When an isolated slab with 6 metal-atom layers built from bulk ferroelectric Pca21 Hf0.5Zr0.5O2 in the (001) orientation (spontaneous polarization along c, Hf/Zr/Hf/Zr plane sequence, 1 NH2⁻/26 Å² added to the + face, 1 H⁺/26 Å² to the − face) is calculated with HSE06 on r2SCAN+rVV10 geometries (remark: not checked against measurements; rough, as the bare film leaves this phase), the energy of reaction of the pristine film with NH3, per charge pair formed on its faces (negative if exothermic) is 0.199 eV. We ran r2SCAN+rVV10 on the etch step *Ga + *OH + HI(g) → *Ga-I + H2O(g) (HI turning OH into H2O) on β-Ga2O3(010) hydroxylated to 5.8 terminal OH and 5.8 bridging OH per nm² (1.37 nm² surface cell) (remark: the saddle covers only a later part of the step) and found that its Ga-I distance at the transition state (a bond that the reaction forms) is 3.42 Å, its O-H distance at the transition state (a bond that the reaction forms) is 0.98 Å, its scissile I–H bond length in the transition structure is 2.86 Å and its scissile O–Ga bond length in the transition structure is 2.04 Å. When interstitial silver in alpha-alumina (M_tot = 0 μ_B at q = +1, M_tot = 1 μ_B at q = 0) is calculated with HSE06 (remark: the same atoms are lower as another defect; one charge is never the lowest (negative U); such values missed their lab check), the relaxation energy in charge state +1, from the equilibrium geometry of charge state 0 is 1.59 eV, the SHR in charge state +1, from the geometry of charge state 0 is 48, the effective vibrational quantum ħΩ at charge +1 along the generalized coordinate Q between charge states +1 and 0 is 27 meV, the effective vibrational quantum ħΩ at charge 0 along the generalized coordinate Q between charge states +1 and 0 is 33 meV and the emission bandwidth at 0 K for hole capture by a center of charge 0 is 0.62 eV. We ran r²SCAN on an O atom (bonded to 3 Ga; 2.50 Å from the defect) at interstitial H (charge -1; as H on metal; nearest metals Ga at 1.6 Å, Ga at 2.3 Å, Ga at 2.6 Å, Ga at 3.0 Å and Ga at 3.2 Å) in amorphous Ga-Zn oxide (Ga:Zn = 5:1) (remark: not checked against measurements; a learned potential made the glass; usually not the lowest form at this charge; without the cell's charged background, about 0.2 eV higher per unit of positive charge; with the core hole its sign may differ) and found that its initial-state O 1s binding energy relative to the average for oxygen in the defect-free film is 0.18 eV and its initial-state oxygen 1s core-electron binding energy minus that of the same atom without the defect is -0.06 eV. As measured, Co (phase not stated) has a work function of 5 eV (typical literature value). We ran r2SCAN+rVV10 on rescaled PBEsol geometries on the (30-32) facet of cobalt (P63/mmc) (miscut from (10-11), no reconstruction, short first interlayer spacing on the terrace, lowest-energy step-edge termination (PBEsol), minimum coordination number 8 at Co) (remark: not checked against measurements) and found that its work function φ is 4.84 eV. We ran r2SCAN+rVV10 on a C atom (in C6H18N3Si; bonded to 2 H and N, and to Si of the surface) of reacted SiH(NMe2)3 (split into C6H18N3Si (on N and Si) and H (on N)) on beta-Si3N4 (0001) (clean surface) (adsorption density 0.67 nm⁻²) (remark: the surface is metastable, as it has a lower form; other products may be lower) and found that its carbon–hydrogen bond length is 1.10 Å, its carbon–nitrogen bond length is 1.47 Å, its C–Si bond length to the surface is 1.88 Å and its vertical distance above the highest heavy atom of the adsorbate-free surface is 1.4 Å. We ran LAK on r2SCAN geometries on an In atom (neighbours O at 2.08, 2.10, 2.11, 2.21 and 2.22 Å; nearest metal In at 3.31 Å; 2.68 Å from the defect) at interstitial H (charge +1; as a hydroxyl; nearest metals In at 2.7 Å, In at 2.7 Å, In at 2.7 Å, In at 3.2 Å and In at 3.8 Å) in a-In2O3 (remark: such values missed their lab check, which had only other elements; a learned potential made the glass; the structure isn't a minimum in HSE06) and found that its ¹¹⁵In nuclear quadrupole coupling constant (C_Q) is 202 MHz and its ηQ is 0.48. We ran r²SCAN on an In atom (bonded to 6 O; 3.84 Å from the defect) at an O vacancy with one H 3.9 Å away (charge -1; as H on metal; the missing O was bonded to 1 In, 2 Ga and 1 Zn; the metals nearest to the vacant site are Ga at 1.8 Å, In at 2.0 Å, In at 2.2 Å, Zn at 2.5 Å and In at 3.2 Å) in amorphous indium gallium zinc oxide with an atomic ratio of In:Ga:Zn = 1:2:1 (remark: such values missed their lab check, which had only other elements; a learned potential made the glass; the structure isn't a minimum in HSE06; metals trap two of the electrons, and in HSE06 such forms are almost never as stable as charge +1) and found that its ¹¹⁵In nuclear quadrupole coupling constant (C_Q) is 126 MHz and its ηQ is 0.49. We ran TASK on r2SCAN+rVV10 geometries on 2H-MoS2 (P63/mmc) with a substitutional Br_S density of 7.7×10²⁰ cm⁻³ (2.08% of the S sublattice) (bulk layered, fixed cell of the undoped crystal (r2SCAN+rVV10), periodic neutral dopants, 3m site, SOC excluded) (remark: not checked against measurements; another form is close in energy, and other methods may prefer it; its carriers are neither clearly free nor bound) and found that its calculated average energy above Ev of the dopant-induced gap band in the majority-spin channel is 1.08 eV, its calculated offset from the valence band maximum to the bottom of the majority-spin in-gap dopant band is 0.88 eV, its calculated top of the majority-spin in-gap impurity band relative to the VBM is 1.17 eV, its occupancy of the majority-spin in-gap impurity band is 49 %, its degree of localisation on Br of the majority-spin impurity band in the gap is 8 % and its weight of the majority-spin in-gap impurity band on the neighbors of Br is 60 %. When an isolated hydrogen atom adsorbed on pristine monoclinic ZrO2(-111) is calculated with rev-vdW-DF2 (remark: the same calculation in r2SCAN+rVV10 missed its lab check on barriers; it may desorb before it hops), the adatom migration barrier for hopping in the most favorable direction is 1.687 eV. When 2H-MoTe2 (P63/mmc) with a substitutional Sb_Te density of 5.4×10²⁰ cm⁻³ (2.08% of the Te sublattice) (bulk layered material, ordered neutral dopants, lattice constants fixed at pristine r2SCAN+rVV10 values, SOC neglected) is calculated with LAK on r2SCAN+rVV10 geometries (remark: not checked against measurements), the calculated forbidden energy gap of the dopant-free host is 0.942 eV. When vacancy-mediated germanium diffusion in trimolybdenum silicide (Pm-3n) (Mo-site substitutional–vacancy pair, vacancy also on the Mo site) is calculated with r²SCAN (remark: not checked against measurements), the solute–vacancy binding energy (positive = attractive) is 0.56 eV. We ran RPBE on boundary diffusion of O in hcp Ru along the (11-23)[1-100] symmetric tilt boundary (remark: the same calculation in r2SCAN missed its lab check) and found that its Q ∥ [1-100] (incl. any defect formation) is 0.59 eV, its Q ∥ [11-2-2] (incl. any defect formation) is 0.81 eV, its minimum activation energy over directions, referenced to bulk diffusion is -0.39 eV and its activation energy of the triple product sδD_gb minus that of bulk diffusion (easiest direction) is -1.99 eV. When interstitial cadmium in zirconium disilicide (Cmcm) is calculated with RPBE on r2SCAN geometries (remark: not checked against measurements; it pushes an atom of Si off its site), the heat of solution of Cd from bulk cadmium is 3.83 eV. When Al on Y's site next to Hf on Y's site in cubic Y2O3 (Ia-3) (charge 0, spin 1/2, on the Y site with 6 O at a mean 2.28 Å and the Y site with 6 O at a mean 2.28 Å, about C1 symmetry, nucleus: Al with 4 O at 1.81 to 1.88 Å, part of the defect, 3.37 Å from the atom with the most spin) is calculated with HSE06 (remark: the isotropic part lacks core polarization), the principal ²⁷Al hyperfine coupling of smallest magnitude is 13.9 MHz, the ²⁷Al principal hyperfine constant Aii (middle in magnitude) is 14.1 MHz and the principal ²⁷Al hyperfine coupling of largest magnitude is 15.2 MHz. We ran BEEF-vdW on rev-vdW-DF2 geometries on an ordered monolayer of the carboxylic acid C19H38O2 (R-COOH → RCOO* + H*, R = octadecyl, H* on a surface anion) on bare (110) surface of RuO2 (Γ = 5.1 molecules nm⁻², 2/cell) (remark: this kind of calculation missed its lab check; r2SCAN+rVV10's magnetism here may be an artefact; such changes were mostly too negative; not every molecule is bonded to the surface; protons moved, so the layer isn't quite the equation's product; without spin, though the layer may be magnetic) and found that its work-function modification Δϕ due to the coating is -1.10 eV.